Simulation summary

Ta(110) with 0.8 Cl per nm² on its terrace, etch step *TaCl2 + *Cl → TaCl3(g) (the Ta is an adatom, and takes Cl from the terrace), 1.23 nm² cell by r2SCAN+rVV10 (remark: the saddle may be that of another motion) → Ta-Cl distance at the transition state (a bond that the reaction forms) 2.68 Å, Ta-Cl distance at the transition state (a bond that the reaction breaks, shortest of 3) 2.57 Å, Ta-Cl distance at the transition state (a bond that the reaction breaks, longest of 3) 2.70 Å, lower bound on the transition state's imaginary frequency 45 cm-1